Formula, Symmetry, Functional, Result
ordered ZrIrSb0.5As0.5, Pm, r²SCAN with spin–orbit coupling, SOC-induced valence-band spin splitting 0.00 meV; valence-band linear Rashba/Dresselhaus spin-splitting coefficient 0.08 eV Å; conduction-band spin splitting 0.00 meV; CB spin-splitting coefficient α 0.09 eV Å
ZnAg2RbF5, Immm, r²SCAN with spin–orbit coupling, SOC-induced valence-band spin splitting 0.00 meV; valence-band linear Rashba/Dresselhaus spin-splitting coefficient 0.00 eV Å; conduction-band spin splitting 0.00 meV; CB spin-splitting coefficient α 0.00 eV Å
K4Au2SbAs, Amm2, r²SCAN with spin–orbit coupling, SOC-induced valence-band spin splitting 0.00 meV; conduction-band spin splitting 6 meV; CB spin-splitting coefficient α 0.38 eV Å
Sr3KBr7, C2/m, r²SCAN with spin–orbit coupling, SOC-induced valence-band spin splitting 0.00 meV; valence-band linear Rashba/Dresselhaus spin-splitting coefficient 0.00 eV Å; conduction-band spin splitting 0.00 meV; CB spin-splitting coefficient α 0.00 eV Å
SrAg2ZnF6, P21/c, r²SCAN with spin–orbit coupling, SOC-induced valence-band spin splitting 0.00 meV; valence-band linear Rashba/Dresselhaus spin-splitting coefficient 0.00 eV Å; conduction-band spin splitting 0.00 meV; CB spin-splitting coefficient α 0.00 eV Å
BiTaO4 (bismuth tantalate), Pnc2, r²SCAN with spin–orbit coupling, SOC-induced valence-band spin splitting 51 meV; conduction-band spin splitting 300 meV
Tl3BrF2, P2_1/m, r²SCAN with spin–orbit coupling, SOC-induced valence-band spin splitting 0.00 meV; valence-band linear Rashba/Dresselhaus spin-splitting coefficient 0.00 eV Å; conduction-band spin splitting 0.00 meV; CB spin-splitting coefficient α 0.00 eV Å
BaSr3Sb2O, I4mm, r²SCAN with spin–orbit coupling, SOC-induced valence-band spin splitting 0.00 meV; conduction-band spin splitting 0.00 meV